Within DFT-r2SCAN, H_i in a-Ga-Sn-Zn-O (Ga:Sn:Zn = 1:2:4) (charge -1, hydroxyl O bonded to Sn at 2.20, 2.21 and 2.47 Å, next O at 1.86 Å from H) (remark: a learned potential made the glass; this method's wavenumbers just missed their lab check) is found to have a harmonic O-H stretch wavenumber of 3558 cm-1, a O-H bond length of 0.972 Å and a Bader charge of H of 0.59 e. the gas-phase protolysis Al(CH3O)2F + CH3OH → Al(CH3O)3 + HF was studied in ωB97M-V//ωB97X-D3(BJ), where its reaction enthalpy at 298 K equals 47.2 kJ/mol, its Gibbs energy of reaction at 100 °C and 1 bar equals 58.0 kJ/mol, its Gibbs energy of reaction at 200 °C and 1 bar equals 61.5 kJ/mol, its Gibbs energy of reaction at 300 °C and 1 bar equals 64.9 kJ/mol and its Gibbs energy of reaction at 400 °C and 1 bar equals 68.3 kJ/mol. Within r2SCAN+rVV10 with HSE06 band edges, the point defect Pdᵢ in wurtzite CdSe (Δμ_i = 0 for all elements, relative to the elemental phases) (remark: a lower state may be missing; not checked against measurements) is found to have a formation energy with Fermi level in mid gap of 1.12 eV and a most stable charge with Fermi level in mid gap of 0.00 e. Within harmonic transition-state theory on RPBE//rev-vdW-DF2, the surface step BH₃* + Cl* → BH₂* + HCl* on an Rh(211) slab carrying 5.6 preadsorbed Cl atoms per nm² (lateral cell area: 1.07 nm²) (remark: the layer rearranges into a higher form than its reference, and a lower one may exist) is found to have a log10 of the forward rate constant in s⁻¹ (200 °C, per site at unit coverages) of 10.2, a log10 of the forward rate constant in s⁻¹ (300 °C, per site at unit coverages) of 10.8, a log10 of the forward rate constant in s⁻¹ (400 °C, per site at unit coverages) of 11.2 and a log10 of the backward rate constant in s⁻¹ (300 °C, per site at unit coverages) of 8.6. Within DFT-r2SCAN, an O atom (bonded to 1 In and 2 Ga; 2.74 Å from the defect) at an O vacancy holding one H (charge -1; as H on metal; the missing O was bonded to 1 In, 1 Ga and 1 Zn; nearest metals Ga at 1.8 Å, Zn at 2.1 Å, In at 2.6 Å, Zn at 3.0 Å and Ga at 3.2 Å) in amorphous phase of In-Ga-Zn-O with 1:2:1 cation stoichiometry (remark: not checked against measurements; a learned potential made the glass; it may ionize in a larger cell; metals trap two of the electrons, and in HSE06 such forms are almost never as stable as charge +1; without the cell's charged background, about 0.2 eV higher per unit of positive charge; with the core hole its sign may differ) is found to have an initial-state O 1s binding-energy shift (relative to its element's mean in the defect-free film) of 0.12 eV and an initial-state O 1s binding-energy shift (relative to the same atom without the defect) of -0.10 eV. an O-vacancy–H complex, i.e. one H sitting in V_O, in a-In₂O₃ (150 atoms per supercell) (site average) was studied in DD-PBE0 (remark: a learned potential made the glass; not checked against measurements; in r2SCAN it would probably ionise first at most sites), where its lowest single-hop barrier (charge +1, H moves among the metals) equals 1.36 eV. Within RPBE//rev-vdW-DF2, Ir(cyclo[CCH2CH2CHCHCH2CH2CH])(MeCp) adsorbed on Ir(111) precovered with 3.7 N per nm² (lateral cell area: 1.61 nm²) (remark: the same calculation in rev-vdW-DF2 missed its lab check on clean surfaces; an adsorbate's ring lies on the surface, and has nearly left its metal) is found to have a formation energy (against Ir(s), CH4(g) and H2(g)) of 17.31 eV and a change in adsorption energy from the clean surface (positive if weaker) of 0.82 eV. Within r2SCAN on HSE06 geometries, the point defect Cd(Sn) in tetragonal rutile SnO₂ (charge -1, spin 1/2, about C2h symmetry, nucleus: Sn with 6 O at 2.04 to 2.07 Å, 2.04 Å from the atom with the most spin, mean of 2 alike) (remark: the isotropic part lacks core polarization) is found to have an isotropic ¹¹⁹Sn hyperfine coupling a of 131 MHz and an axial ¹¹⁹Sn hyperfine coupling b (A∥ = a + 2b) of -2.05 MHz. The La(Zr)-Hᵢ associate in HfZrO₄ [Pc] (polar orthorhombic phase, Hf and Zr in alternate (001) planes, charge +1, spin 1/2, about C1 symmetry, nucleus: H with 1 O at 0.97 Å, 1 Hf at 2.40 Å, 1 Zr at 2.48 Å and 1 La at 2.92 Å, part of the defect, 5.01 Å from the atom with the most spin) was studied in PBEsol on HSE06 geometries (remark: a lower, rearranged state exists), where its isotropic ¹H hyperfine coupling a equals 0.00 MHz, its axial ¹H hyperfine coupling b (A∥ = a + 2b) equals 0.45 MHz and its net spin on the atom (in its Voronoi cell) equals 0.000 electrons. The C(O)-La(Hf) associate in monoclinic HfO₂ [P2₁/c] (charge -2, spin 1/2, on the O site with 4 Hf at a mean 2.20 Å, about C1 symmetry, nucleus: Hf with 6 O at 2.09 to 2.26 Å and 1 C at 2.20 Å, 2.2 Å from the atom with the most spin) was studied in PBEsol on HSE06 geometries, where its net spin on the atom (in its Voronoi cell) equals 0.017 electrons. a tetragonal P4mm PbZr₀.₅Ti₀.₅O₃(001) ferroelectric capacitor with Au(001) electrodes under short-circuit boundary conditions (17 cation planes thick, ending in PbO, ordered alloy, fcc Au strained to fit the film, abrupt single-domain model) was studied in RPBE on r2SCAN+rVV10 geometries (remark: not checked against measurements), where its out-of-plane electric field in the film (negative if it opposes the polarization) equals -3.3 MV/cm. an extra Mn atom in organosilicate glass (SiCOH) whose bridges are one-quarter CH₂ (Fermi energy at midgap) was studied in PBEsol on r2SCAN geometries (remark: not checked against measurements; the glass is a bond-switching model; no lower charge was tried), where its most stable charge state equals 0.00 e. Within optB86b-vdW on r2SCAN geometries, Ca migration by the vacancy mechanism in RhAl [Pm-3m] (on Al's site, paired with a vacancy of Al) (remark: the same calculation in r2SCAN missed its lab check; an upper bound) is found to have an activation energy of diffusion at a fixed vacancy concentration of 1.89 eV. Within DFT-r2SCAN, O_i in a-In-Ga-Zn-O (In:Ga:Zn = 5:1:3) (site hosting a peroxo group at defect charge 0, one O neighboring Zn at 2.03 Å and In at 2.18 and 2.65 Å, its partner In at 2.10 and 2.16 Å, Fermi level at the bottom of the conduction band, with respect to 1/2 O₂) (remark: a learned potential made the glass; not checked against measurements, and a related check on crystals missed; a single hole may be bound too weakly; one site in one model) is found to have a formation energy (charge -1) of 0.36 eV. Si₀.₅Ge₀.₅(100) with OH on each dimer's Si and H on its Ge, on alternate sides of the row, with adsorbed Cl₂ (adsorbed as the whole molecule, 0.82 per square nanometre) was studied in r2SCAN+rVV10 (remark: not checked against measurements; one random arrangement of the alloy; at best metastable, as a reacted form is lower in r2SCAN+rVV10), where its adsorption energy (negative if bound) equals -0.41 eV. Within LAK on r2SCAN geometries, an O atom (bonded to 3 Ga; 3.68 Å from the defect) at interstitial H (charge +1; as a hydroxyl; nearest metals Ga at 2.4 Å, Ga at 2.4 Å, Ga at 2.8 Å, Zn at 2.9 Å and Ga at 3.0 Å) in amorphous Ga-Zn mixed oxide with a molar Ga-to-Zn ratio of 5:1 (remark: such values missed their lab check; a learned potential made the glass) is found to have a quadrupole coupling C_Q of ¹⁷O of 5.34 MHz.